DFT results

Q: What does r2SCAN meta-GGA give for rhombohedral BrCa₄HP₂ (No. 166)?
A: The single-crystal elastic constant C13 is 20.16 GPa, the single-crystal elastic constant C33 is 34.65 GPa, the single-crystal elastic constant C44 is 23.35 GPa, the Poisson's ratio from the Hill-averaged bulk and shear moduli is 0.240, the longitudinal wave speed c_L in a polycrystal is 4.888 km s⁻¹ and the polycrystalline shear wave velocity is 2.858 km s⁻¹.